amorphous InGaZnO4, O atom (neighbours Zn at 2.02 Å (which has 5 O), In at 2.22 Å (6 O), In at 2.24 Å (6 O), In at 2.32 Å (6 O); 2.56 Å from the defect) at interstitial H (charge -1; as H on metal; nearest metals Ga at 1.6 Å, In at 2.5 Å, In at 2.8 Å, In at 3.1 Å and Ga at 3.2 Å)
functional: r²SCAN
remark: such values missed their lab check; a learned potential made the glass; usually not the lowest form at this charge
¹⁷O C_Q: -1.70 MHz
electric field gradient asymmetry parameter: 0.78